{"compound": "magnesium pyroborate (Mg₂B₂O₅)", "space_group": "P1̄", "method": "r²SCAN", "magnetic moment [μ_B/atom]": 0.00}
{"compound": "Ti₂ScNaO₆", "space_group": "P2₁/m", "system": "no spin", "method": "r²SCAN", "mass per unit volume [g/cc]": 4.16, "cohesive energy of the solid [eV/atom]": 6.41}
{"compound": "Cr₂RbF₆", "space_group": "P2₁2₁2₁", "method": "r2SCAN+U", "volume per atom [Å³/atom]": 17.0}
{"compound": "nickel chromite (NiCr₂O₄)", "space_group": "I4₁md", "method": "r²SCAN", "ΔEf [eV/atom]": -2.05, "experiment": "NiCr2O4 (cubic, Fd-3m): formation enthalpy = -1375.7 kJ/mol (298 K)"}
{"compound": "KPb3BiO5", "space_group": "P4/nmm", "method": "r2SCAN+rVV10", "volume per atom [Å³/atom]": 19.5}
{"compound": "Nb₂EuCsO₇", "space_group": "Pmm2", "method": "r²SCAN", "magnetic moment [μ_B/atom]": 0.55}
{"compound": "Re₃NaO₂N₄", "space_group": "C2/c", "method": "r²SCAN", "mass per unit volume [g/cc]": 8.74, "energy relative to the most stable decomposition products [meV atom⁻¹]": 42, "cohesive energy of the solid [eV/atom]": 5.54}
{"compound": "Ga₂RaTe₄", "space_group": "I4̄", "method": "HSE", "computed Eg (direct) [eV]": 2.38}
{"compound": "Al₂BeS₄", "space_group": "Pnma", "method": "r2SCANh", "computed E_gap [eV]": 4.04}
{"compound": "Na3Mn2O5", "space_group": "P-1", "method": "r2SCAN+U", "mass per unit volume [g/cc]": 4.15}
{"compound": "BaRaBr₄", "space_group": "I4₁/amd", "method": "r2SCAN+rVV10", "mass per unit volume [g/cc]": 4.86, "energy relative to the most stable decomposition products [meV atom⁻¹]": 27, "cohesive energy of the solid [eV/atom]": 4.15}
{"compound": "FeCoNi2Be6", "space_group": "P4/mmm", "method": "r²SCAN", "magnetic moment [μ_B/atom]": 0.00}